Computed values

Compound & Space group & System & Theory & Einstein wavenumber ν̃_E in the stiffest direction with the remaining atoms held fixed [cm⁻¹] \\
\hline
quartz (silicon dioxide) & P3221, No. 154 & carbon dopant on an oxygen site, charge -1, C1 symmetry, atom: the defect's C, with 2 Si as neighbours & HSE06 at r2SCAN's lattice & 1049 \\
4H-carborundum & P63mc, No. 186 & complex of a fluorine dopant on a carbon site and a titanium dopant on a silicon site, 4H polytype, charge -1, C1 symmetry, atom: the defect's F, with 1 Si and 1 Ti as neighbours & HSE06 at r2SCAN's lattice & 754 \\